Calculated properties

Task: estimate the transition-state theory on HSE06-D3(BJ)//r²SCAN+rVV10 result for the reaction C4H7O2* + H2 → nPrCOOH + H* at a full inhibitor layer of butanoic acid (bound by nPrCOOH + OH* → C4H7O2* + H2O; 0.7 per nm²) on methylated amorphous SiO<sub>2</sub> with 2.8 Si-CH<sub>3</sub>/nm² and 1.4 OH/nm² (model of SiOCH) (at a gas pressure of 10 Pa, in a 1.45 nm² simulation cell) (remark: r2SCAN+rVV10 missed its lab check on layers' densities and losses; one patch of a glass that a learned potential made; the slab may have a lower form).
Answer: Arrhenius activation energy referenced to the adsorbed state at 250 °C 1.48 eV, log10 of the surface reaction rate constant relative to the adsorbed state, k in s⁻¹, T = 250 °C -4.8, log10(k<sub>rev</sub>/s⁻¹) at 250 °C 4.4, Arrhenius activation energy for desorption of the gaseous product at 250 °C 0.53 eV, base-10 logarithm of the product desorption rate constant in s⁻¹ at 250 °C 11.5 and decadic logarithm of the reaction probability per incident molecule at 250 °C -16.6

Q: What does transition-state theory on rev-vdW-DF2//r²SCAN+rVV10 give for the reaction O-H* + HfCpCl3 → O-Hf(C5H5)Cl2* + HCl (HfCpCl3 = trichloro(cyclopentadienyl)hafnium) at a full inhibitor layer of acetylacetone (enol) (bound by Hacac + OH* → C5H7O2* + H2O; 3.3 per nm²), less one molecule per cell, on a-HfO<sub>2</sub> (6.7 OH/nm²) (at a gas pressure of 10 Pa, in a 1.19 nm² simulation cell) (remark: not checked against measurements; from a constrained structure, not a true saddle; one patch of a glass that a learned potential made; the inhibitors move aside, over an unknown barrier; the true top may be higher; with estimated vibrations)?
A: The Arrhenius activation energy referenced to the adsorbed state at 250 °C is 1.03 eV, the log10 of the surface reaction rate constant relative to the adsorbed state, k in s⁻¹, T = 250 °C is 1.2 and the decadic logarithm of the reaction probability per incident molecule at 250 °C is -13.5.